First-principles data

Crystal & Symmetry & System & Method & Work function Φ [eV] \\
\hline
RuZn3 & I4/mmm & (001) surface, ending in Zn over Ru & r²SCAN & 4.45 \\
HfTi3N & Pmn21 & (001) surface, ending in HfTi3 over N & r²SCAN & 4.54 \\